When HfNi8 in I4/mmm is calculated with vdW-DF-C09, the theoretical Eg is 0.00 eV.

We ran optB88-vdW on Pd substituting for Cu in SrCuTaS4 in P21/m (1 in 4) (remark: doubtful: it includes the strain energy of another functional's geometry) and found that its energy of substitution is 0.82 eV.

When O-site S (S_O) (site 2 of 6) in monoclinic Ca₄LaB₃O₁₀ in Cm (dopant: S, 3.33%) is calculated with HSE, the theoretical widest gap in the density of states around EF is 5.751 eV and the theoretical energy gap between occupied and unoccupied states is 5.751 eV.

When As substituting for Ge (site 1 of 3) in ZrTiNi2Ge4 in P4mm (1 in 16) is calculated with r²SCAN, the a-axis lattice constant is 3.735 Å, the cell length c is 8.796 Å, the doped-site bond distance d_avg, averaged over the 4 nearest neighbours is 2.352 Å and the ΔV/V (per-atom volumes) is 0.093 %.